LAK on r2SCAN geometries run on non-crystalline In–Ga–Zn oxide with [In]:[Ga]:[Zn] = 1:3:6, O atom (neighbours Zn at 1.86 Å (which has 3 O), Ga at 1.86 Å (4 O), Zn at 1.95 Å (4 O); 2.97 Å from the defect) at an O vacancy holding one H (charge +1; as H on metal; the missing O was bonded to 4 Zn; nearest metals Zn at 1.8 Å, Zn at 2.1 Å, Zn at 2.7 Å, Zn at 2.8 Å and Ga at 3.5 Å) (remark: such values missed their lab check; a learned potential made the glass) finished: NQCC C_Q for ¹⁷O = 4.08 MHz, electric field gradient asymmetry parameter = 0.12
LAK on r2SCAN geometries run on amorphous InGaO_x (In/Ga = 1/5), O atom (bonded to 2 In and 1 Ga; 3.27 Å from the defect) at an O vacancy holding two H (charge +2; as one H on metal and a hydroxyl; the missing O was bonded to 1 In and 2 Ga; nearest metals Ga at 1.8 Å, Ga at 1.9 Å, In at 2.3 Å, Ga at 3.1 Å and Ga at 3.3 Å) (remark: such values missed their lab check; a learned potential made the glass) finished: NQCC C_Q for ¹⁷O = 5.83 MHz
LAK on r2SCAN geometries run on non-crystalline In–Ga–Zn oxide with [In]:[Ga]:[Zn] = 3:1:1, O atom (bonded to 3 In and 1 Zn; 2.64 Å from the defect) at an O vacancy holding one H (charge +1; as H on metal; the missing O was bonded to 3 In and 1 Zn; nearest metals In at 2.1 Å, In at 2.2 Å, Zn at 2.2 Å, In at 2.4 Å and Ga at 2.9 Å) (remark: such values missed their lab check; a learned potential made the glass) finished: NQCC C_Q for ¹⁷O = 2.20 MHz
HSE06 on r2SCAN geometries run on amorphous GaZnO_x (Ga/Zn = 1/5), O atom (bonded to 1 Ga and 3 Zn; 2.56 Å from the defect) at an O vacancy holding two H (charge +2; as one H on metal and a hydroxyl; the missing O was bonded to 1 Ga and 3 Zn; nearest metals Ga at 1.7 Å, Zn at 2.1 Å, Zn at 2.1 Å, Zn at 2.3 Å and Zn at 3.4 Å) (remark: such values missed their lab check; a learned potential made the glass) finished: NQCC C_Q for ¹⁷O = -2.88 MHz
LAK on r2SCAN geometries run on amorphous InGaO_x (In/Ga = 2/1), O atom (bonded to 3 In and 1 Ga; 3.75 Å from the defect) at an O vacancy holding one H (charge +1; as H on metal; the missing O was bonded to 4 In; nearest metals In at 2.1 Å, In at 2.1 Å, In at 2.4 Å, In at 2.5 Å and Ga at 3.4 Å) (remark: such values missed their lab check; a learned potential made the glass) finished: NQCC C_Q for ¹⁷O = 1.90 MHz
r²SCAN run on amorphous Ga-Zn oxide (Ga:Zn = 5:1), O atom (bonded to 3 Ga; 3.25 Å from the defect) at an O vacancy holding one H (charge -1; as H on metal; the missing O was bonded to 3 Ga; nearest metals Ga at 1.5 Å, Ga at 1.5 Å, Ga at 1.8 Å, Ga at 3.3 Å and Ga at 3.5 Å) (remark: such values missed their lab check; a learned potential made the glass; metals trap two of the electrons) finished: NQCC C_Q for ¹⁷O = 6.39 MHz, electric field gradient asymmetry parameter = 0.21
LAK on r2SCAN geometries run on amorphous InGaO_x (In/Ga = 3/1), O atom (bonded to 4 In at 2.09 to 2.64 Å), quenched, defect-free, sample ID 7 (remark: such values missed their lab check; a learned potential made the glass) finished: NQCC C_Q for ¹⁷O = 2.95 MHz
r²SCAN run on non-crystalline In–Ga–Zn oxide with [In]:[Ga]:[Zn] = 5:1:3, O atom (bonded to 2 In and 1 Ga; 2.25 Å from the defect) at an O vacancy holding two H (charge +2; as one H on metal and a hydroxyl; the missing O was bonded to 2 In, 1 Ga and 1 Zn; nearest metals In at 2.2 Å, Zn at 2.2 Å, In at 2.3 Å, Ga at 2.3 Å and In at 3.4 Å) (remark: such values missed their lab check; a learned potential made the glass) finished: NQCC C_Q for ¹⁷O = 4.83 MHz, electric field gradient asymmetry parameter = 0.85